Simulation summary

* tetragonal Ba2Ag4InGa3 (P-4m2, tetragonal): r2SCAN colour CIELAB (L*) 86, colour CIELAB (a*) -4, colour CIELAB (b*) 7, colour CIELAB (C*) 8